Computed values

At the r2SCAN on HSE06 geometries level, selenium substituting for oxygen in cubic diindium trioxide (charge +1, spin 1/2, about C1 symmetry, nucleus: In with 6 O at 2.12 to 2.25 Å, 3.51 Å from the atom with the most spin) (remark: this charge is never the stable one) shows an e²Qq/h of ¹¹⁵In of 107 MHz and a Voronoi atomic spin population ρ of -0.004 electrons.